We ran TM on Bi at the As position (9-fold site) in hexagonal As₄Rh₆Sr in No. 187 (1 in 12) and found that its average DOS within approximately ±0.4 eV of the Fermi level is 0.496 states/eV per atom.
We ran HSE03 on hexagonal Mg₂RuSn in No. 194 (remark: doubtful: the average over energy may be far from the value at the Fermi level itself, and can even change the other way) and found that its average DOS within approximately ±0.4 eV of the Fermi level is 0.526 states/eV per atom.
When a (100)-oriented surface of monoclinic CdCsInP₂ in No. 12 (6.8 Å film) is calculated with hybrid DFT (HSE06), the ionization potential (IP) is 3.78 eV.
When a neutral O-site vacancy (site 5 of 5) in orthorhombic CaFe₄O₁₂Sr₃ in No. 38 (40-atom cell) is calculated with DFT (r2SCAN), the average DOS within approximately ±0.4 eV of the Fermi level is 0.186 states/eV per atom, the spin polarization near EF is 1.24 %, the total magnetization of the cell is 33.07 μB and the largest single-site spin moment (m_max) is 3.451 μB.
We ran MS-B86bl on triclinic CdPd₈Te₆ in No. 1 (far pair) and found that its average DOS within approximately ±0.4 eV of the Fermi level is 0.484 states/eV per atom.
When rhombohedral InSc₂Se in No. 166 is calculated with DFT (r2SCAN), the calculated E_gap is 0.00 eV.
We ran TASK on orthorhombic ordered Ru₂Si₁.₅Ge₁.₅ in No. 21 and found that its calculated E_gap is 0.37 eV.
When a (100)-oriented surface of tetragonal Co₃Mn₄Ni in No. 139 (4.0 Å film) is calculated with HSE12, the workfunction is 3.86 eV.
We ran rVV10 on a neutral Sn-site vacancy (5-fold site) in monoclinic SnCl₂ (tin(II) chloride) in No. 12 (27-atom cell, Cl-rich) and found that its energy of formation is -1.52 eV.
When a neutral P-site vacancy in trigonal La₃P₂Rh₉ in No. 164 (28-atom cell, from the pure elements) is calculated with PET-OMat-S (machine-learned potential), the energy of formation is 3.62 eV.
We ran DFT (LDA) on Ga substituting for Al in Nb5Al in C2/m (1 in 4) (remark: doubtful: it includes the strain energy of another functional's geometry) and found that its substitution energy is -0.17 eV.
When Zn at the Ag position in orthorhombic Ag₂CdS₂Se₂Sn in No. 42 (25% Zn) is calculated with DFT (r2SCAN), the a is 8.379 angstrom, the lattice parameter b is 8.447 angstrom, the c lattice constant is 11.78 angstrom, the ⟨dNN⟩ (dopant site, 4-fold coordination) is 2.428 angstrom and the ΔV/V (per-atom volumes) is -0.634 %.
We ran r²SCAN+D4 on a neutral N-site vacancy in orthorhombic BaLaNO in No. 26 (32-atom cell, from the pure elements) (remark: doubtful: it includes the strain energy of another functional's geometry) and found that its energy of formation is 2.86 eV.
When Sn substituting for In (site 6 of 7) in In7GaAs6Sb2 in Pm (1 in 14) is calculated with hybrid DFT (HSE06), the calculated electronic gap between occupied and empty levels is 0.000 eV.
We ran EAM (force field) on tetragonal AgAuZr₂ in No. 123 and found that its volume is 20.8 A^3/atom.
We ran hybrid DFT (HSE06) on monoclinic ordered Ti₄Al₁.₅Ga₁.₅ in No. 12 and found that its average DOS within approximately ±0.4 eV of the Fermi level is 0.396 states/eV per atom and its mixing enthalpy with respect to P6/mmm Ti₄Al₃ and P6/mmm Ti₄Ga₃ is -9.910 meV atom⁻¹.